Simulation summary

Cu in Fm-3m, cubic, Ta_Cu-O_i pair, 108 atoms in the defect-free supercell by r²SCAN (remark: not checked against measurements) => binding energy (of the most stable configuration found, positive if they attract) 1.006 eV